Simulation summary

NdPdScTe3 (neodymium palladium scandium telluride) (P21/m, no. 11) by r²SCAN+rVV10 → neodymium 5d density of states at the Fermi energy per eV per neodymium atom 0.085, palladium 4d density of states at the Fermi energy per eV per palladium atom 0.072, scandium 3d density of states at the Fermi energy per eV per scandium atom 0.086, tellurium 5s density of states at the Fermi energy per eV per tellurium atom 0.001, tellurium 5p density of states at the Fermi energy per eV per tellurium atom 0.037